Relaxed structures from a DFT study of interstitial O near the interface of amorphous Al2O3 on amorphous SiO2

They can include metastable forms and reference structures, such as a clean host or a free molecule. Learned potentials proposed many of the starting structures, and made any amorphous part.

A periodic cell (Al52O149Si35, charge +1, net moment 1 μB), relaxed in r2SCAN:
236
Lattice="11 0 0 0 11 0 0 0 24.3453" pbc="T T T"
Al 2.373 8.392 0.044
Al 5.343 0.973 0.138
Al 2.531 2.879 0.123
O 2.839 6.335 0.188
O 1.029 1.946 0.333
Si 7.091 7.449 0.254
Si 8.863 5.207 0.373
O 4.175 8.68 0.36
O 4.093 2.159 0.51
Al 5.979 4.826 0.563
O 2.386 10.289 0.607
Al 10.649 2.999 0.705
Al 0.883 0.197 0.794
O 9.229 1.858 1.013
O 7.646 4.34 1.084
O 6.043 6.546 1.171
Al 9.824 7.774 1.26
O 8.064 8.322 1.265
O 9.847 0.63 1.359
O 9.507 6.044 1.639
Al 3.839 9.973 1.63
O 5.125 0.176 1.745
O 1.842 7.977 1.692
O 2.609 3.665 1.759
Al 2.36 6.298 1.931
O 5.435 4.105 2.059
Al 4.16 2.958 2.187
O 10.885 3.518 2.341
Al 8.468 1.22 2.633
O 10.51 8.546 2.622
O 0.73 10.822 2.561
O 7.456 10.82 2.802
O 1.134 5.501 2.894
Al 5.401 6.761 2.921
O 5.761 8.453 2.949
Al 1.287 9.133 2.921
Al 7.375 9.072 2.859
Al 7.116 4.114 2.992
Al 10.283 5.141 2.978
O 7.076 2.26 3.087
Al 1.491 3.676 3.204
O 3.653 6.413 3.188
O 3.09 9.8 3.203
Al 5.882 0.858 3.279
O 4.409 1.997 3.632
O 8.749 4.366 3.664
O 9.643 1.383 3.921
O 1.643 1.998 3.898
O 6.357 5.603 3.913
Al 0.356 0.833 3.955
O 8.367 8.371 4.097
O 10.151 6.257 4.312
O 2.745 4.07 4.425
Al 10.184 7.986 4.354
O 0.984 8.49 4.544
Al 3.86 10.232 4.719
O 5.531 10.817 4.689
Al 3.026 5.745 4.821
Al 3.151 2.33 4.997
Al 9.424 2.382 5.396
O 10.87 3.362 5.368
Al 9.133 5.181 5.35
O 0.248 10.859 5.46
O 2.975 0.508 5.585
O 3.55 8.761 5.657
O 4.421 5.685 5.817
Al 6.226 5.927 5.763
Al 7.878 8.204 5.821
O 8.373 3.638 6.038
O 7.997 6.376 5.992
Al 1.861 8.285 6.021
O 7.967 10.035 6.104
Al 6.493 0.017 6.237
O 1.997 6.548 6.171
O 6.1 7.715 6.173
O 9.831 8.344 6.185
Al 9.687 10.411 6.45
Al 1.595 0.123 6.603
O 6.564 1.663 6.582
O 9.517 1.231 6.703
O 3.541 2.942 6.674
O 10.294 5.481 6.726
Al 4.724 8.488 6.936
Al 0.007 3.937 7.008
O 6.115 4.583 7.02
Al 7.122 3.155 7.153
Al 4.355 4.532 7.274
O 5.586 9.98 7.265
O 1.675 9.496 7.373
Al 9.822 6.904 7.638
O 1.272 1.449 7.688
O 1.575 4.216 7.669
Al 1.861 5.92 7.936
Al 2.538 2.787 8.249
O 10.108 10.488 8.187
Al 10.516 1.315 8.332
O 10.136 3.112 8.345
O 3.592 5.872 8.338
O 0.461 6.975 8.465
O 8.748 8.122 8.508
O 3.985 8.75 8.555
O 8.716 5.697 8.749
O 7.375 3.285 8.951
O 4.269 3.591 8.961
Al 2.42 9.389 9.041
Al 5.7 9.619 9.015
Al 8.925 9.712 9.235
Al 8.993 4.045 9.335
O 7.316 10.401 9.32
Al 7.734 6.997 9.407
O 6.213 7.923 9.617
O 5.05 0.138 9.713
Al 5.844 3.647 9.829
O 1.927 2.727 9.929
O 2.421 10.873 9.971
Al 3.741 5.34 10.136
O 1.763 5.463 10.094
O 10.834 1.045 10.171
Al 0.675 6.889 10.25
O 1.891 8.214 10.324
O 5.626 5.291 10.386
Al 6.667 0.662 10.515
Al 1.579 1.248 10.826
O 9.52 9.879 10.839
O 8.295 1.242 10.915
O 9.802 4.16 10.878
O 5.913 2.413 11.105
O 7.773 6.751 11.139
O 4.002 6.867 11.133
Al 4.029 10.848 11.114
Si 9.651 0.428 11.202
Al 1.508 3.968 11.243
Al 5.859 6.979 11.226
O 10.306 7.271 11.169
Si 2.939 7.993 11.633
O 3.313 4.167 11.662
O 3.705 9.333 11.864
O 5.814 10.932 11.943
O 3.078 0.988 12.074
Si 9.05 7.088 12.144
O 0.942 2.393 12.19
O 7.599 3.991 12.205
Si 9.18 4.302 12.374
O 0.9 5.016 12.531
Si 6.439 2.981 12.595
O 10.193 0.636 12.711
O 2.002 7.412 12.793
O 6.014 7.792 12.779
O 9.26 5.762 13.039
O 8.586 8.268 13.139
Si 10.786 2.026 13.312
O 5.311 3.898 13.309
Si 3.702 4.043 13.263
O 9.734 3.216 13.402
Si 6.101 0.263 13.503
O 6.861 1.713 13.51
Si 1.63 6.003 13.549
Si 3.245 1.12 13.709
Si 7.088 8.431 13.79
O 3.119 2.708 13.997
O 3.053 5.318 14.025
O 6.904 10.034 14.125
O 4.66 0.516 14.188
O 2.14 0.229 14.463
O 0.65 6.394 14.751
O 0.16 1.766 14.852
O 7.04 7.716 15.24
Si 1.055 0.649 15.591
O 0.233 10.384 16.118
Si 10.959 6.533 16.184
O 9.787 5.439 16.447
O 10.313 8.005 16.406
O 1.802 1.318 16.835
Si 6.858 7.846 16.83
O 5.386 7.312 17.233
Si 10.67 9.351 17.224
O 1.122 6.322 17.277
O 7.081 9.427 17.262
O 8.129 1.201 17.588
O 1.721 3.781 17.642
O 7.782 6.737 17.564
Si 8.828 5.532 17.758
O 3.209 8.377 17.935
O 8.184 4.026 17.979
O 9.434 9.997 18.02
Si 7.948 10.593 18.034
Si 1.864 2.261 18.118
Si 1.854 5.273 18.236
O 3.407 5.728 18.266
Si 4.209 7.147 18.288
O 0.695 8.992 18.408
Si 7.989 2.523 18.584
O 3.289 2.02 18.854
O 9.737 6.085 18.995
Si 2.174 9.015 18.99
O 0.731 1.814 19.221
O 6.507 2.281 19.241
O 2.557 10.536 19.293
O 7.261 10.745 19.511
O 1.114 5.249 19.694
O 4.7 7.279 19.85
Si 3.306 0.803 19.923
O 9.029 2.401 19.855
Si 6.315 0.919 20.119
O 4.805 0.394 20.219
Si 10.67 5.737 20.268
O 2.297 8.114 20.34
Si 0.789 1.418 20.801
Si 3.627 7.513 21.046
O 9.741 4.68 21.055
O 10.997 0.066 21.203
O 2.372 1.268 21.199
Si 9.541 3.123 21.221
O 10.973 6.81 21.414
O 6.645 1.233 21.645
O 0 2.54 21.659
O 3.319 6.185 21.908
O 4.253 8.606 22.063
O 9.883 8.97 22.108
O 8.483 2.882 22.428
Si 10.135 10.509 22.455
Si 10.972 7.865 22.613
O 8.776 0.306 22.781
Si 7.701 1.515 22.797
O 1.475 8.383 22.933
O 2.443 4.058 23.255
Si 3.387 5.359 23.289
Si 5.012 9.151 23.341
O 5.054 10.724 23.362
O 6.449 8.413 23.516
O 4.916 4.899 23.597
O 7.961 6.276 23.857
O 10.932 10.496 23.876
O 10.009 4.291 24.122
O 10.443 7.394 24.069
O 6.882 1.677 24.177

A periodic cell (Al52O149Si35, charge +1, net moment 1 μB), relaxed in r2SCAN:
236
Lattice="11 0 0 0 11 0 0 0 24.3453" pbc="T T T"
Al 5.391 1.001 0.117
Al 2.314 8.299 0.126
Al 2.481 2.843 0.162
O 2.874 6.299 0.217
Si 7.026 7.34 0.266
Si 8.877 5.096 0.401
O 4.083 8.774 0.352
O 1.059 1.882 0.472
O 4.076 2.122 0.519
Al 5.977 4.761 0.593
O 2.082 10.14 0.833
Al 0.463 0.141 0.884
Al 10.557 2.742 0.892
Al 9.802 7.706 0.939
O 10.318 9.494 1.04
O 7.638 4.319 1.176
O 5.968 6.488 1.2
O 8.044 8.177 1.246
O 9.696 1.265 1.254
O 9.59 6.018 1.585
Al 3.73 10.116 1.551
O 5.143 0.169 1.713
O 2.631 3.679 1.792
O 1.854 7.852 1.787
Al 2.41 6.193 1.968
O 5.441 4.035 2.088
Al 4.158 2.904 2.202
O 10.568 8.665 2.26
O 10.899 3.497 2.437
Al 8.581 1.158 2.593
O 7.521 10.764 2.736
O 0.608 10.877 2.702
Al 7.481 9.02 2.827
Al 1.423 9.273 2.8
Al 7.139 4.054 3.008
Al 10.326 5.138 2.969
O 1.187 5.468 2.999
Al 5.442 6.705 2.965
O 7.152 2.204 3.051
O 5.924 8.346 3.095
Al 5.962 0.815 3.234
Al 1.514 3.645 3.248
O 3.701 6.378 3.212
O 3.153 9.871 3.191
O 4.435 1.94 3.645
O 8.769 4.394 3.682
O 9.585 1.333 4.043
O 1.666 1.995 3.995
O 6.354 5.518 3.961
Al 0.323 0.887 4.063
O 8.555 8.465 4.101
O 10.175 6.285 4.289
O 0.938 8.56 4.416
O 2.807 4.047 4.455
Al 10.234 7.972 4.535
Al 3.918 10.287 4.713
O 5.605 10.815 4.679
Al 3.037 5.736 4.803
Al 3.195 2.325 5.032
Al 9.136 5.186 5.337
O 10.848 3.316 5.432
Al 9.377 2.372 5.462
O 3.03 0.513 5.644
O 3.561 8.792 5.608
O 0.259 10.881 5.561
Al 6.225 5.929 5.776
Al 7.88 8.221 5.805
O 4.401 5.731 5.861
Al 1.86 8.351 5.919
O 8.006 6.403 5.953
O 8.354 3.667 6.067
O 1.968 6.608 6.099
O 7.999 10.027 6.14
Al 6.525 0.029 6.242
O 6.113 7.726 6.181
O 9.881 8.313 6.277
Al 9.702 10.455 6.512
O 6.578 1.675 6.597
Al 1.635 0.145 6.653
O 3.553 2.959 6.721
O 10.296 5.493 6.72
O 9.482 1.249 6.799
Al 4.721 8.509 6.907
Al 10.986 3.94 7.043
O 6.104 4.609 7.054
Al 7.106 3.176 7.181
Al 4.344 4.564 7.304
O 5.593 9.995 7.254
O 1.698 9.484 7.354
O 1.28 1.468 7.733
O 1.565 4.249 7.68
Al 9.826 6.9 7.674
Al 1.847 5.969 7.829
O 10.134 10.487 8.24
Al 2.527 2.817 8.278
Al 10.521 1.327 8.383
O 10.143 3.13 8.398
O 3.539 5.9 8.351
O 0.471 6.948 8.486
O 4 8.753 8.537
O 8.767 8.119 8.557
O 8.709 5.695 8.754
O 7.359 3.296 8.979
O 4.248 3.642 9.005
Al 2.428 9.372 9.03
Al 5.708 9.62 9.005
Al 8.933 9.711 9.269
O 7.322 10.404 9.323
Al 8.98 4.05 9.369
Al 7.733 6.999 9.427
O 6.218 7.931 9.635
O 5.056 0.138 9.712
Al 5.834 3.661 9.865
O 1.928 2.728 9.959
O 2.422 10.86 9.966
O 10.836 1.044 10.213
Al 3.72 5.343 10.154
O 1.768 5.445 10.197
Al 0.691 6.869 10.266
O 1.899 8.206 10.322
O 5.625 5.306 10.407
Al 6.668 0.663 10.521
Al 1.586 1.237 10.839
O 8.293 1.25 10.921
O 9.779 4.169 10.913
O 9.505 9.883 10.88
O 5.908 2.42 11.133
O 4.007 6.874 11.142
Al 4.033 10.842 11.11
Si 9.642 0.433 11.234
O 7.782 6.748 11.156
Al 5.862 6.984 11.243
O 10.323 7.261 11.19
Al 1.525 3.947 11.292
Si 2.941 7.994 11.635
O 3.326 4.154 11.708
O 3.697 9.337 11.878
O 5.815 10.927 11.945
O 3.087 0.995 12.061
O 0.942 2.38 12.221
Si 9.059 7.09 12.161
O 7.589 3.992 12.254
Si 9.169 4.306 12.411
Si 6.431 2.976 12.628
O 0.901 4.99 12.589
O 10.165 0.645 12.746
O 2.007 7.395 12.788
O 6.018 7.788 12.798
O 9.261 5.77 13.066
O 8.592 8.272 13.15
Si 10.78 2.025 13.343
Si 3.704 4.03 13.306
O 9.74 3.227 13.436
O 5.311 3.885 13.363
Si 6.092 0.252 13.51
O 6.853 1.699 13.53
Si 1.643 6.008 13.579
Si 3.233 1.105 13.7
Si 7.095 8.43 13.804
O 3.111 2.688 14.018
O 3.053 5.31 14.066
O 6.902 10.031 14.135
O 4.644 0.495 14.186
O 2.104 0.2 14.402
O 0.655 6.44 14.752
O 0.151 1.753 14.881
O 7.054 7.727 15.259
Si 1.075 0.633 15.581
Si 10.942 6.55 16.178
O 0.267 10.389 16.171
O 9.762 5.454 16.38
O 10.299 8.02 16.416
O 1.914 1.324 16.751
Si 6.868 7.857 16.849
O 5.403 7.301 17.243
O 1.098 6.315 17.272
O 7.073 9.435 17.297
Si 10.668 9.352 17.255
O 8.116 1.201 17.581
O 1.708 3.779 17.567
O 7.809 6.76 17.579
Si 8.794 5.492 17.687
O 8.079 4.016 17.82
O 3.178 8.287 17.909
Si 1.881 2.262 18.04
O 9.429 10.006 18.039
Si 7.943 10.606 18.06
Si 1.867 5.255 18.189
O 3.43 5.671 18.198
Si 4.213 7.095 18.276
O 0.679 8.948 18.436
Si 7.946 2.554 18.528
O 3.273 2.045 18.841
O 9.717 5.887 18.96
Si 2.182 8.985 18.961
O 0.697 1.794 19.071
O 2.604 10.519 19.108
O 6.478 2.296 19.206
O 7.265 10.787 19.541
O 1.167 5.245 19.665
Si 3.281 0.771 19.845
O 9.017 2.578 19.772
O 4.682 7.217 19.843
Si 6.281 0.955 20.114
O 4.78 0.395 20.188
Si 10.711 5.729 20.214
O 2.333 8.166 20.358
Si 0.705 1.325 20.63
O 10.818 10.985 20.87
O 2.266 1.128 21.084
O 10.943 7.017 21.138
Si 3.639 7.503 21.056
Si 9.565 3.161 21.19
O 9.931 4.709 21.187
O 6.556 1.33 21.64
O 10.958 2.412 21.563
O 3.327 6.184 21.939
O 4.284 8.61 22.041
O 8.46 2.925 22.348
O 9.905 9.014 22.302
Si 10.116 10.602 22.283
Si 10.991 7.808 22.53
O 8.715 0.321 22.607
Si 7.689 1.561 22.741
O 1.455 8.293 22.991
O 2.463 4.023 23.278
Si 3.407 5.321 23.306
Si 4.99 9.151 23.349
O 5.08 10.726 23.367
O 0.126 10.905 23.503
O 4.938 4.857 23.604
O 6.384 8.337 23.56
O 10.398 7.035 23.821
O 7.895 6.143 23.894
O 6.938 1.706 24.166
O 9.928 4.028 24.25

A periodic cell (Al52O149Si35, charge +1, net moment 1 μB), relaxed in r2SCAN:
236
Lattice="11 0 0 0 11 0 0 0 24.3453" pbc="T T T"
O 9.503 1.541 0.036
Al 2.424 8.314 0.047
Al 2.604 2.911 0.141
Al 5.371 0.951 0.158
O 2.846 6.335 0.187
Si 7.125 7.425 0.242
O 1.16 1.937 0.394
Si 8.893 5.16 0.395
O 4.225 8.627 0.366
O 4.161 2.184 0.544
Al 6.006 4.823 0.575
O 2.445 10.227 0.58
Al 1.002 0.176 0.705
Al 10.697 2.915 0.725
O 7.661 4.307 1.101
O 6.082 6.538 1.179
Al 9.834 7.74 1.262
O 8.082 8.311 1.259
O 9.518 1.629 1.411
Al 3.881 9.905 1.646
O 9.52 6.019 1.656
O 1.87 7.969 1.707
O 5.129 0.149 1.759
O 2.667 3.745 1.758
Al 2.38 6.281 1.948
O 5.458 4.139 2.091
Al 4.189 2.991 2.217
O 10.948 3.559 2.333
O 0.618 10.85 2.445
O 10.505 8.53 2.617
Al 8.4 1.235 2.759
Al 7.374 9.056 2.848
O 7.462 10.804 2.815
Al 5.418 6.759 2.919
O 5.742 8.467 2.917
Al 1.255 9.157 2.886
Al 7.13 4.13 3.012
Al 10.313 5.133 2.997
O 1.175 5.528 2.973
O 7.028 2.267 3.13
Al 1.526 3.684 3.196
O 3.681 6.408 3.19
O 3.049 9.844 3.195
Al 5.837 0.849 3.292
O 4.401 1.994 3.64
O 8.77 4.341 3.676
Al 0.356 0.838 3.902
O 1.659 1.988 3.858
O 6.386 5.624 3.929
O 9.636 1.376 3.96
O 8.354 8.356 4.093
O 10.139 6.256 4.322
O 2.77 4.056 4.43
Al 10.183 7.984 4.352
O 0.977 8.515 4.525
Al 3.834 10.238 4.718
O 5.513 10.803 4.693
Al 3.017 5.745 4.812
Al 3.144 2.326 5.006
Al 9.451 2.374 5.439
O 10.904 3.33 5.402
Al 9.128 5.181 5.362
O 0.246 10.876 5.429
O 2.968 0.516 5.59
O 3.542 8.762 5.645
O 4.413 5.689 5.818
Al 6.221 5.933 5.774
Al 7.878 8.205 5.823
O 7.999 6.378 6.019
Al 1.849 8.291 6.004
O 8.384 3.632 6.053
O 7.966 10.037 6.095
Al 6.489 0.013 6.238
O 1.988 6.555 6.164
O 6.094 7.721 6.164
O 9.831 8.353 6.177
Al 9.691 10.4 6.449
Al 1.579 0.131 6.594
O 6.563 1.663 6.564
O 9.513 1.214 6.732
O 3.537 2.938 6.682
O 10.297 5.473 6.731
Al 4.715 8.492 6.927
Al 0.014 3.934 7.028
O 6.109 4.579 7.016
Al 7.117 3.152 7.152
Al 4.347 4.533 7.274
O 5.583 9.978 7.266
O 1.667 9.501 7.361
Al 9.81 6.889 7.646
O 1.268 1.447 7.695
O 1.582 4.222 7.681
Al 1.86 5.929 7.93
O 10.118 10.467 8.188
Al 10.516 1.304 8.346
Al 2.537 2.786 8.258
O 3.589 5.876 8.34
O 10.137 3.106 8.358
O 0.454 6.972 8.468
O 8.736 8.115 8.502
O 3.976 8.75 8.545
O 8.711 5.691 8.758
O 7.368 3.282 8.951
O 4.263 3.595 8.966
Al 2.412 9.39 9.033
Al 5.695 9.614 9.015
Al 8.921 9.705 9.233
Al 8.988 4.037 9.342
O 7.313 10.399 9.314
Al 7.725 6.993 9.412
O 6.206 7.922 9.624
O 5.046 0.132 9.715
Al 5.838 3.647 9.833
O 1.922 2.723 9.936
O 2.417 10.87 9.971
Al 3.736 5.341 10.14
O 1.761 5.463 10.106
O 10.83 1.034 10.178
Al 0.672 6.888 10.253
O 1.888 8.213 10.32
O 5.623 5.292 10.389
Al 6.663 0.658 10.515
Al 1.575 1.243 10.832
O 9.508 9.871 10.839
O 8.291 1.238 10.914
O 9.797 4.155 10.884
O 5.908 2.411 11.107
O 7.769 6.752 11.144
O 3.999 6.867 11.139
Al 4.024 10.843 11.117
Si 9.643 0.419 11.206
Al 5.856 6.979 11.239
O 10.302 7.266 11.171
Al 1.504 3.965 11.251
Si 2.932 7.992 11.633
O 3.309 4.165 11.667
O 3.699 9.33 11.87
O 5.81 10.928 11.944
O 3.073 0.985 12.076
Si 9.047 7.086 12.149
O 0.934 2.385 12.195
O 7.593 3.989 12.206
Si 9.175 4.298 12.379
O 0.892 5.006 12.543
Si 6.433 2.979 12.597
O 10.182 0.629 12.714
O 1.991 7.405 12.787
O 6.015 7.783 12.797
O 9.255 5.759 13.043
O 8.587 8.266 13.144
Si 10.776 2.019 13.315
O 5.305 3.897 13.313
Si 3.697 4.042 13.268
O 9.725 3.21 13.406
Si 6.096 0.261 13.505
O 6.855 1.711 13.511
Si 1.622 6 13.554
Si 3.239 1.117 13.711
Si 7.091 8.431 13.802
O 3.114 2.705 13.999
O 3.047 5.318 14.03
O 6.903 10.035 14.127
O 4.654 0.513 14.188
O 2.132 0.226 14.463
O 0.644 6.4 14.755
O 0.147 1.756 14.856
O 7.059 7.734 15.261
Si 1.051 0.648 15.596
O 0.238 10.385 16.14
Si 10.953 6.542 16.19
O 10.304 8.012 16.411
O 9.781 5.45 16.458
O 1.806 1.331 16.827
Si 6.864 7.86 16.851
O 5.387 7.316 17.228
Si 10.664 9.352 17.24
O 1.117 6.33 17.282
O 7.072 9.437 17.303
O 8.123 1.206 17.587
O 1.709 3.788 17.639
O 7.788 6.755 17.593
Si 8.824 5.538 17.772
O 3.202 8.373 17.933
O 8.168 4.035 17.968
O 9.432 10.005 18.038
Si 1.859 2.268 18.114
Si 7.947 10.607 18.064
Si 1.854 5.278 18.234
O 3.409 5.727 18.255
Si 4.209 7.147 18.28
O 0.683 8.969 18.423
Si 7.976 2.533 18.575
O 3.287 2.031 18.846
O 9.734 6.058 19.022
Si 2.168 9.014 18.988
O 0.73 1.812 19.216
O 6.491 2.299 19.223
O 2.535 10.546 19.256
O 7.279 10.788 19.549
O 1.129 5.254 19.699
O 9.024 2.418 19.839
O 4.706 7.278 19.84
Si 3.304 0.798 19.896
Si 6.292 0.95 20.12
O 4.801 0.361 20.159
Si 10.685 5.724 20.287
O 2.312 8.133 20.349
Si 0.795 1.383 20.788
Si 3.644 7.522 21.041
O 9.786 4.656 21.093
O 0.039 0.008 21.177
O 2.382 1.254 21.183
Si 9.544 3.099 21.22
O 10.993 6.807 21.424
O 6.511 1.341 21.655
O 10.984 2.476 21.664
O 3.34 6.194 21.908
O 4.282 8.603 22.061
O 9.92 8.953 22.185
O 8.463 2.85 22.405
Si 10.108 10.519 22.413
O 8.656 0.213 22.451
Si 0.015 7.845 22.639
Si 7.674 1.47 22.744
O 1.502 8.387 22.956
O 2.486 4.056 23.245
Si 3.415 5.365 23.283
Si 5.046 9.126 23.345
O 5.073 10.698 23.387
O 6.484 8.381 23.497
O 4.942 4.915 23.611
O 7.999 6.239 23.872
O 10.796 10.704 23.896
O 10.498 7.352 24.094
O 6.942 1.582 24.189
O 10.032 4.231 24.166

A periodic cell (Al52O149Si35, charge +2), relaxed in r2SCAN:
236
Lattice="11 0 0 0 11 0 0 0 24.3453" pbc="T T T"
Al 2.453 8.278 0.094
Al 5.165 1.054 0.183
Al 2.373 2.989 0.188
O 2.894 6.312 0.218
Si 7.077 7.359 0.24
O 0.986 1.947 0.436
Si 8.858 5.119 0.414
O 4.241 8.666 0.383
O 3.858 2.139 0.619
Al 5.966 4.7 0.556
O 2.416 10.21 0.62
Al 0.95 0.171 0.711
Al 10.439 2.769 0.848
O 9.279 1.554 1.161
O 7.626 4.317 1.168
O 6.018 6.467 1.153
Al 9.793 7.734 1.234
O 8.03 8.257 1.257
O 9.516 6.009 1.638
O 1.856 7.895 1.728
Al 3.867 9.927 1.668
O 5.084 0.209 1.769
O 2.542 3.848 1.807
Al 2.341 6.172 1.951
O 5.384 4.058 2.076
Al 4.045 2.99 2.242
O 10.827 3.519 2.405
O 0.59 10.807 2.447
Al 8.441 1.234 2.612
O 10.477 8.503 2.597
Al 7.336 9.066 2.821
O 7.431 10.812 2.792
Al 5.368 6.737 2.881
O 5.71 8.445 2.901
Al 1.241 9.121 2.862
Al 7.062 4.091 3.004
Al 10.249 5.137 3.001
O 1.08 5.51 3.019
O 7.049 2.259 3.154
O 3.637 6.359 3.202
O 3.028 9.826 3.206
Al 5.858 0.875 3.29
Al 1.402 3.662 3.282
O 4.364 2.008 3.664
O 8.696 4.393 3.707
Al 0.307 0.793 3.884
O 9.599 1.336 3.945
O 1.613 1.956 3.875
O 6.318 5.597 3.92
O 8.321 8.373 4.086
O 10.07 6.271 4.332
Al 10.143 8.009 4.332
O 2.691 4.037 4.478
O 0.935 8.511 4.518
Al 3.818 10.246 4.711
O 5.496 10.818 4.691
Al 2.983 5.729 4.816
Al 3.118 2.305 5.013
Al 9.416 2.36 5.387
O 10.863 3.357 5.358
Al 9.07 5.183 5.374
O 0.219 10.856 5.438
O 2.95 0.511 5.606
O 3.512 8.772 5.646
O 4.372 5.676 5.835
Al 6.176 5.932 5.757
Al 7.836 8.208 5.807
O 7.95 6.381 6.02
Al 1.821 8.299 5.988
O 8.382 3.62 6.071
O 6.054 7.723 6.149
O 7.94 10.034 6.108
Al 6.465 0.013 6.228
O 1.957 6.56 6.155
O 9.799 8.343 6.18
Al 9.664 10.404 6.441
Al 1.554 0.123 6.592
O 6.551 1.656 6.6
O 9.508 1.226 6.713
O 3.518 2.927 6.699
O 10.265 5.478 6.72
Al 4.689 8.504 6.917
Al 10.98 3.926 7.005
O 6.089 4.573 7.007
Al 7.104 3.154 7.163
Al 4.332 4.522 7.283
O 5.566 9.981 7.269
O 1.64 9.494 7.365
Al 9.8 6.919 7.628
O 1.243 1.447 7.689
O 1.55 4.219 7.667
Al 1.836 5.931 7.899
O 10.085 10.482 8.186
Al 10.496 1.309 8.338
Al 2.504 2.779 8.254
O 3.555 5.869 8.344
O 10.121 3.109 8.353
O 0.439 6.964 8.462
O 8.727 8.118 8.514
O 3.961 8.746 8.545
O 8.706 5.694 8.748
O 7.357 3.291 8.957
O 4.25 3.604 8.976
Al 2.392 9.386 9.029
Al 5.672 9.612 9.015
Al 8.902 9.708 9.23
Al 8.978 4.043 9.341
O 7.291 10.385 9.337
Al 7.71 6.989 9.403
O 6.187 7.917 9.624
O 5.03 0.136 9.713
Al 5.829 3.647 9.841
O 1.907 2.718 9.933
O 2.401 10.863 9.973
Al 3.722 5.33 10.143
O 1.743 5.451 10.117
O 10.82 1.034 10.177
Al 0.658 6.88 10.245
O 1.876 8.205 10.318
O 5.614 5.293 10.393
Al 6.64 0.659 10.521
Al 1.565 1.239 10.833
O 9.488 9.879 10.844
O 8.278 1.236 10.901
O 9.784 4.159 10.884
O 5.901 2.409 11.111
O 7.76 6.757 11.138
O 3.986 6.858 11.139
Al 4.011 10.845 11.114
Si 9.636 0.433 11.207
Al 1.495 3.954 11.248
Al 5.842 6.973 11.238
O 10.297 7.28 11.173
Si 2.924 7.99 11.625
O 3.297 4.157 11.669
O 3.703 9.323 11.857
O 5.797 10.925 11.947
O 3.059 0.986 12.07
Si 9.036 7.096 12.145
O 0.922 2.396 12.196
O 7.583 3.987 12.213
Si 9.161 4.302 12.378
O 0.886 5.04 12.52
Si 6.425 2.974 12.605
O 10.167 0.643 12.715
O 1.989 7.419 12.792
O 6.011 7.769 12.804
O 9.247 5.768 13.035
O 8.575 8.278 13.135
Si 10.768 2.028 13.323
O 5.296 3.89 13.317
Si 3.69 4.035 13.27
O 9.726 3.228 13.411
Si 6.082 0.257 13.509
O 6.852 1.702 13.511
Si 1.629 6.017 13.556
Si 3.225 1.117 13.708
Si 7.086 8.427 13.812
O 3.097 2.704 13.998
O 3.041 5.316 14.023
O 6.878 10.025 14.136
O 4.641 0.517 14.187
O 2.113 0.222 14.442
O 0.642 6.396 14.748
O 0.141 1.762 14.859
O 7.082 7.717 15.264
Si 1.046 0.645 15.588
O 0.232 10.377 16.117
Si 0.003 6.533 16.208
O 10.335 7.995 16.43
O 9.859 5.419 16.493
O 1.81 1.315 16.817
Si 6.929 7.841 16.861
Si 10.711 9.342 17.241
O 1.203 6.345 17.263
O 5.46 7.325 17.279
O 7.157 9.421 17.293
O 1.847 3.807 17.547
O 8.181 1.183 17.578
O 7.857 6.729 17.586
Si 8.896 5.518 17.799
O 8.252 4.011 18.002
O 3.281 8.402 17.958
Si 1.948 2.298 18.063
O 9.497 9.989 18.072
Si 8.014 10.59 18.066
Si 1.946 5.279 18.199
O 3.488 5.753 18.275
Si 4.276 7.174 18.329
O 0.759 8.976 18.394
Si 8.036 2.503 18.574
O 3.386 2.021 18.761
O 9.798 6.057 19.048
Si 2.227 9.04 18.997
O 0.82 1.935 19.205
O 6.537 2.277 19.197
O 2.578 10.579 19.256
O 7.34 10.764 19.549
O 1.199 5.189 19.646
Si 3.389 0.825 19.852
O 9.035 2.319 19.866
O 4.748 7.32 19.891
O 4.868 0.342 20.136
Si 6.353 0.931 20.097
Si 10.769 5.638 20.276
O 2.34 8.159 20.36
Si 0.918 1.418 20.745
O 9.864 4.541 21.025
O 0.316 10.935 21.024
O 2.505 1.359 21.137
Si 3.67 7.568 21.082
Si 9.568 3.008 21.234
O 0.108 6.627 21.484
O 6.57 1.346 21.628
O 10.984 2.345 21.694
O 3.388 6.228 21.937
O 10.119 8.875 21.994
O 9.018 0.262 22.098
O 4.277 8.694 22.077
Si 10.476 10.393 22.282
O 8.462 2.908 22.433
Si 0.097 7.737 22.629
Si 7.418 1.784 22.885
O 1.575 8.27 22.978
O 2.408 4.096 23.25
O 8.31 0.377 23.297
Si 3.412 5.351 23.286
Si 5.074 9.16 23.369
O 5.203 10.736 23.441
O 6.466 8.329 23.484
O 4.917 4.825 23.581
O 10.945 10.629 23.776
O 7.974 6.186 23.871
O 6.492 2.127 24.145
O 10.451 7.373 24.06
O 9.967 4.136 24.214
